Computed values

crystal  symmetry  theory  enthalpy of formation [eV per atom]  experiment
Mo3C2  P6_3/mmc  r²SCAN  0.04  Mo3C2 (phase not stated): formation enthalpy = -64 kJ/mol
NaCa2Al3Si3  P-62m  r²SCAN  -0.30  -
BaSiB2O6  P2_1  r²SCAN  -2.88  -
CaBe2F6  P2  HSE  -3.58  -
RbMnF4  P4/mbm  GGA-PBE  -2.63  -
NdCuOTe  P4/nmm  r²SCAN  -2.00  -
Pb2YF7  P1  r2SCANh  -3.37  -
Li2ZrN2  R-3m  r²SCAN  -0.95  -